interstitial H in a non-crystalline In-Sn-Zn mixed oxide (In:Sn:Zn = 4:1:1 by moles of metal), site average by HISS (remark: a learned potential made the glass; not checked against measurements; some of its traps are shallow in r2SCAN, and may ionise in a larger cell) → energy change from the hydride to a hydroxyl with two neighboring trapped electrons at charge -1 -0.38 eV